Computed values

Task: estimate the r2SCAN+D3(BJ) result for Hf2SnSSe5 in P3m1.
Answer: lowest optical phonon frequency at Γ (imaginary shown as negative) 17.44 cm⁻¹

Task: estimate the HSEsol result for AuRb$_{2}$Cl in Fm$\bar{3}$m (remark: without LO-TO splitting).
Answer: highest optical phonon frequency at Γ 82 cm⁻¹

Q: What does SCAN give for AlAgScLi in I$\bar{4}$m2?
A: The theoretical band gap is 0.0 eV.

Q: What does HSE06+D3(BJ) give for ZrPt$_{2}$S$_{3}$Se$_{3}$ in P3m1 (P = 2 GPa)?
A: The DOS within ~0.2 eV of E$_{F}$ is 0.086 states/eV per atom.

Q: What does DFT-PBEsol give for ZnPb$_{6}$S$_{2}$Se$_{5}$ in R3m?
A: The heat of formation is -0.4 eV/atom.

Q: What does DFT-PBEsol give for HgAg$_{2}$SiS$_{3}$Te in Cm?
A: The Hill shear modulus is 16.34 GPa, the Young's modulus E in the Hill approximation is 44.10 GPa, the Hill-averaged Poisson ratio is 0.350, the v$_{L}$ (polycrystal) is 3.455 km s⁻¹ and the aggregate shear-wave velocity V$_{S}$ is 1.661 km s⁻¹.

Q: What does PBEsol0 give for AlPSiS in P3m1 (on the lattice of AlAsSiS)?
A: The theoretical smallest valence-to-conduction band gap at the same k-point is 3.316 eV.

Task: estimate the PET-OMat-S (machine-learned potential) result for AlGaS$_{2}$ in Pnma.
Answer: compression modulus 22 GPa

Q: What does HSE06+D3(BJ) give for SiC (silicon carbide) in Cmmm (strained +6.75% in shear between [010] and [100])?
A: The elastic strain energy is 3.205 meV/atom and the shearing stress is 1.140 GPa.

Q: What does DFT-HSE06 give for Ti2MoAl2 in Amm2 (remark: doubtful: it includes the strain energy of another functional's geometry)?
A: The heat of formation is -0.3 eV/atom.

Task: estimate the DFT-r2SCAN result for NbW3Ti2C3 in P3m1 (on the lattice of NbW3Mo2C3).
Answer: DOS within ~0.2 eV of E$_{F}$ 0.386 states/eV per atom

Task: estimate the DFT-r2SCAN result for In$_{5}$P$_{4}$Sb in I$\bar{4}$.
Answer: reciprocal of the direction-averaged inverse hole effective mass 0.137 m_0

Task: estimate the r2SCAN+D3(BJ) result for In$_{2}$Si$_{4}$O$_{11}$ in P$\bar{1}$.
Answer: ρ 3.458 g/cc, mean nearest-neighbour (NN) spacing 1.676 Å, a 5.356 Å, length of lattice vector b 5.362 Å, c-axis length 9.863 Å and mean distance between the indium site and the 5 closest atoms 2.059 Å

Q: What does MACE-MPA-0 (machine-learned potential) give for NiIrMnV in Pmmm?
A: The heat of formation is -0.4 eV/atom.

Task: estimate the DFT-r2SCAN result for Li$_{2}$KPO$_{3}$S in Cm.
Answer: electron effective mass 0.49 m_0

Task: estimate the DFT-PBEsol result for MoYO$_{3}$ in Pnma (remark: not the ground state; doubtful).
Answer: volume per atom 12 Å^3/atom

Q: What does DFT-PBEsol give for YMg$_{2}$SbO$_{6}$ in R$\bar{3}$?
A: The Debye temperature derived from elastic moduli is 586.8 K.

Q: What does mBEEF give for AuNb in Cmme?
A: The DOS within ~0.2 eV of E$_{F}$ is 0.603 states/eV per atom and the mean magnitude of the group velocity on the Fermi surface is 5.401 10⁵ m/s.

Q: What does SOGGA11 give for wurtzite MgSe in P63mc (+1.2% biaxial strain in the (10-10) plane)?
A: The volume per atom is 28 Å^3/atom.

Q: What does B3LYP give for ZnSnO3 in Pnma?
A: The theoretical band gap is 3.4 eV.
In experiments on ZnSnO3 (phase not stated), the band gap is 3.5 eV (1e+20 carriers per cm³).

Q: What does WC give for MoV in Fd$\bar{3}$m?
A: The DOS within ~0.2 eV of E$_{F}$ is 0.835 states/eV per atom and the mean magnitude of the group velocity on the Fermi surface is 5.389 10⁵ m/s.

Task: estimate the DFT (LDA) result for TiHf$_{2}$Se$_{4}$Te$_{2}$ in P3m1.
Answer: theoretical band gap 0.0 eV

Task: estimate the DFT-PBEsol result for Ba$_{2}$N$_{2}$F in C2/c (-2% (001) biaxial strain) (remark: without LO-TO splitting).
Answer: highest optical phonon frequency at Γ 1345 cm⁻¹

Q: What does r2SCAN+rVV10 give for Al$_{3}$Co$_{4}$Si in Im$\bar{3}$m?
A: The net magnetic moment μ is 0.2 μB/atom.